First-principles data

Sn₃Mo₄Te₈Cl₆ (space group P312); r²SCAN+rVV10 with independent particles and HSE06's gap, at long wavelengths; long-wavelength birefringence in the independent-particle approximation 0.659; long-wavelength refractive index (IPA) 3.07
In₂ZrBr₃Cl₃ (space group R3); r²SCAN+rVV10 with independent particles and HSE06's gap, where absorption reaches 1 per μm (remark: by direct transitions alone, 0.18 eV above the indirect gap); photon energy at which the absorption coefficient reaches 1 μm⁻¹ 3.32 eV
CsRbSnO3 (space group C2/c); HSE06; calculated VBM–CBM gap 3.77 eV
NH₄CuCl₂ (space group I4̄); HSE06; calculated direct gap E_g^dir 3.66 eV